Simulation summary

A Zn atom (bonded to 3 O and 1 H; to 4 O without the defect; 1.72 Å from the defect) at an O vacancy holding one H (charge +1; as H on metal; the missing O was bonded to 1 In, 1 Ga and 1 Zn; nearest metals Zn at 1.8 Å, Ga at 2.0 Å, In at 2.7 Å, Zn at 3.3 Å and Zn at 3.4 Å) in a-In–Ga–Zn–O with cation ratio In:Ga:Zn = 5:1:6 was studied in HSE06 on r2SCAN geometries (remark: such values missed their lab check; a learned potential made the glass), where its ⁶⁷Zn NQCC (C_Q) equals -26.7 MHz.
Within r2SCAN with semicore states, a Zn atom (bonded to 4 O at 1.92 to 1.99 Å) in a-InGaZnO4 cooled at a rate of 270 × 10¹² K/s (pristine, quenched model 7) (remark: such values missed their lab check; a learned potential made the glass) is found to have a ⁶⁷Zn NQCC (C_Q) of 17.3 MHz.
A Zn atom (bonded to 4 O; 3.03 Å from the defect) at an O vacancy (charge +2; the missing O was bonded to 2 Ga and 1 Zn; nearest metals Ga at 1.8 Å, Zn at 2.0 Å, Ga at 2.7 Å, Zn at 3.0 Å and Zn at 3.5 Å) in a-In–Ga–Zn–O with cation ratio In:Ga:Zn = 1:3:6 was studied in LAK on r2SCAN geometries (remark: such values missed their lab check; a learned potential made the glass; includes a lasting rearrangement of the glass; the sign means little, as η is near 1), where its ⁶⁷Zn NQCC (C_Q) equals -20.1 MHz.
Within r2SCAN, a Zn atom (bonded to 4 O; 2.99 Å from the defect) at interstitial H (charge -1; as H on metal; nearest metals Zn at 1.7 Å, Zn at 1.7 Å, Ga at 2.5 Å, Zn at 3.0 Å and Ga at 3.2 Å) in a-In–Ga–Zn–O with cation ratio In:Ga:Zn = 1:1:2 (remark: such values missed their lab check; a learned potential made the glass; usually not the lowest form at this charge) is found to have a ⁶⁷Zn NQCC (C_Q) of 23.9 MHz and an EFG asymmetry parameter η of 0.46.
A Zn atom (bonded to 4 O; 2.80 Å from the defect) at interstitial H (charge +1; as a hydroxyl; nearest metals Zn at 2.3 Å, Zn at 2.4 Å, Zn at 2.5 Å, Zn at 2.8 Å and Zn at 3.2 Å) in amorphous oxide of Ga and Zn in the atomic ratio 1:1 was studied in LAK on r2SCAN geometries (remark: such values missed their lab check; a learned potential made the glass), where its ⁶⁷Zn NQCC (C_Q) equals -19.7 MHz.
A Zn atom (bonded to 4 O; 3.60 Å from the defect) at an O vacancy (charge 0; the missing O was bonded to 2 Ga and 1 Zn; nearest metals Ga at 1.4 Å, Ga at 1.6 Å, Zn at 1.7 Å, Ga at 3.1 Å and Ga at 3.5 Å) in a-In–Ga–Zn–O with cation ratio In:Ga:Zn = 1:1:4 was studied in r2SCAN (remark: such values missed their lab check; a learned potential made the glass), where its ⁶⁷Zn NQCC (C_Q) equals -13.7 MHz and its EFG asymmetry parameter η equals 0.30.
Within HSE06 on r2SCAN geometries, a Zn atom (bonded to 4 O; 3.98 Å from the defect) at an O vacancy holding one H (charge +1; as H on metal; the missing O was bonded to 4 Zn; nearest metals Zn at 1.7 Å, Zn at 2.1 Å, Zn at 2.7 Å, Zn at 2.7 Å and Ga at 3.2 Å) in amorphous oxide of Ga and Zn in the atomic ratio 1:5 (remark: such values missed their lab check; a learned potential made the glass) is found to have a ⁶⁷Zn NQCC (C_Q) of 31.9 MHz.
A Zn atom (bonded to 3 O; 2.64 Å from the defect) at interstitial H (charge -1; as a hydroxyl; nearest metals Zn at 2.3 Å, Zn at 2.6 Å, Zn at 2.6 Å, In at 2.7 Å and Ga at 3.0 Å) in a-In–Ga–Zn–O with cation ratio In:Ga:Zn = 5:1:3 was studied in r2SCAN (remark: such values missed their lab check; a learned potential made the glass; it may ionize in a larger cell; metals trap two of the electrons, and in HSE06 such forms are almost never as stable as charge +1), where its ⁶⁷Zn NQCC (C_Q) equals -13.0 MHz and its EFG asymmetry parameter η equals 0.85.
Within r2SCAN, a Zn atom (bonded to 5 O; to 4 O without the defect; 3.94 Å from the defect) at an O vacancy holding two H (charge +2; as one H on metal and a hydroxyl; the missing O was bonded to 1 In and 2 Ga; nearest metals Ga at 1.6 Å, Ga at 2.0 Å, In at 2.6 Å, Ga at 3.2 Å and Ga at 3.3 Å) in a-In–Ga–Zn–O with cation ratio In:Ga:Zn = 1:4:1 (remark: such values missed their lab check; a learned potential made the glass) is found to have a ⁶⁷Zn NQCC (C_Q) of -21.5 MHz and an EFG asymmetry parameter η of 0.43.
A Zn atom (bonded to 4 O; 3.99 Å from the defect) at an O vacancy holding two H (charge 0; as two H on metals; the missing O was bonded to 3 In and 1 Zn; nearest metals In at 2.1 Å, Zn at 2.1 Å, In at 2.2 Å, In at 2.6 Å and Zn at 2.9 Å) in amorphous oxide of In and Zn in the atomic ratio 1:3 was studied in r2SCAN (remark: such values missed their lab check; a learned potential made the glass), where its ⁶⁷Zn NQCC (C_Q) equals -11.2 MHz and its EFG asymmetry parameter η equals 0.53.
A Zn atom (bonded to 4 O; 2.67 Å from the defect) at an O vacancy holding two H (charge +2; as one H on metal and a hydroxyl; the missing O was bonded to 1 In, 1 Ga and 2 Zn; nearest metals Zn at 1.8 Å, Zn at 2.0 Å, Ga at 2.2 Å, In at 2.9 Å and Zn at 3.3 Å) in a-In–Ga–Zn–O with cation ratio In:Ga:Zn = 2:1:2 was studied in r2SCAN (remark: such values missed their lab check; a learned potential made the glass), where its ⁶⁷Zn NQCC (C_Q) equals -22.0 MHz and its EFG asymmetry parameter η equals 0.85.
Within r2SCAN, a Zn atom (bonded to 4 O; 3.43 Å from the defect) at an O vacancy (charge 0; the missing O was bonded to 1 In and 3 Zn; nearest metals In at 1.2 Å, Zn at 2.0 Å, Zn at 2.4 Å, Zn at 2.8 Å and Zn at 3.3 Å) in a-In–Ga–Zn–O with cation ratio In:Ga:Zn = 3:1:1 (remark: such values missed their lab check; a learned potential made the glass) is found to have a ⁶⁷Zn NQCC (C_Q) of 41.0 MHz and an EFG asymmetry parameter η of 0.35.
Within r2SCAN, a Zn atom (bonded to 4 O; 2.52 Å from the defect) at interstitial H (charge -1; as a hydroxyl; nearest metals Zn at 2.5 Å, In at 2.6 Å, In at 2.7 Å, Zn at 2.8 Å and In at 2.8 Å) in amorphous oxide of In and Zn in the atomic ratio 1:1 (remark: such values missed their lab check; a learned potential made the glass; it may ionize in a larger cell; metals trap two of the electrons, and in HSE06 such forms are almost never as stable as charge +1; includes a lasting rearrangement of the glass) is found to have a ⁶⁷Zn NQCC (C_Q) of -22.2 MHz and an EFG asymmetry parameter η of 0.65.
A Zn atom (bonded to 5 O at 1.96 to 2.32 Å) in amorphous In-Ga-Zn oxide (In:Ga:Zn = 3:1:2) (defect-free, quenched sample 7) was studied in r2SCAN with semicore states (remark: such values missed their lab check; a learned potential made the glass), where its ⁶⁷Zn NQCC (C_Q) equals -17.5 MHz.
Within HSE06 on r2SCAN geometries, a Zn atom (bonded to 4 O; 3.37 Å from the defect) at an O vacancy (charge +2; the missing O was bonded to 2 In and 2 Zn; nearest metals In at 2.2 Å, Zn at 2.3 Å, Zn at 2.4 Å, In at 2.6 Å and Zn at 3.4 Å) in amorphous oxide of In and Zn in the atomic ratio 1:2 (remark: such values missed their lab check; a learned potential made the glass; includes a lasting rearrangement of the glass) is found to have a ⁶⁷Zn NQCC (C_Q) of -16.0 MHz.
Within HSE06 on r2SCAN geometries, a Zn atom (bonded to 5 O at 1.99 to 2.28 Å) in amorphous In-Ga-Zn oxide (In:Ga:Zn = 1:3:2) (defect-free, quenched sample 1) (remark: such values missed their lab check; a learned potential made the glass; the sign means little, as η is near 1) is found to have a ⁶⁷Zn NQCC (C_Q) of 18.7 MHz.